LDA predicts that Mg3Sn [P63/mmc] (remark: doubtful: it includes the strain energy of another functional's geometry) has a formation energy of -0.15 eV per atom.
PET-MAD-S 1.6 (machine-learned potential) gives Cs2CaZnBr6 [Fm-3m] a formation energy of -1.95 eV per atom.